DFT results

Within CCSD(T)//ωB97X-D3(BJ), dissociative ionization of gaseous RhHF$_2$ into RhF$_2$ + H⁺ + 2 e⁻ by electron impact (remark: not checked against measurements) is found to have a thermochemical onset at 0 K of 15.71 eV.